First-principles data

DFT (r2SCAN) predicts that NiUS$_3$ [Pnma] has a calculated whole band gap of the insulating spin of 0.41 eV.
DFT (r2SCAN) predicts that AgCu$_2$F$_6$ [C2/m] has a calculated whole band gap of the insulating spin of 3.80 eV.
r2SCAN+U gives Mn$_3$O$_5$F [C2/m] a calculated whole band gap of the insulating spin of 2.45 eV.
r2SCAN+rVV10 predicts that YbSe4Br6 [P-1] has a calculated whole band gap of the insulating spin of 0.95 eV.